Calculated properties

Q: What does r2SCAN+rVV10 give for one adsorbed S atom on an W(110) substrate?
A: The nearest-neighbour distance to W at the preferred adsorption site is 2.39 angstrom, the vertical adatom height in the most favourable adsorption site, referenced to the clean surface's outermost atom is 1.72 angstrom, the atoms-in-molecules (AIM) charge at the lowest-energy site is -0.91 e and the absolute Hirshfeld spin moment of the adatom at its most stable site is 0.00 μB.

Q: What does r2SCAN+rVV10 give for an isolated Ge adatom on the clean, W-terminated WC(0001) surface?
A: The shortest distance to an W atom at the transition state of the lowest-barrier hop is 2.51 angstrom, the saddle-point height over the outermost atom of the clean surface, lowest-energy hopping path is 2.08 angstrom, the QTAIM (Bader) charge at the saddle point of the lowest-barrier hop is -0.30 e and the abs(m_s) of the adatom from Hirshfeld partitioning, saddle point of the lowest-barrier hop is 0.28 μB.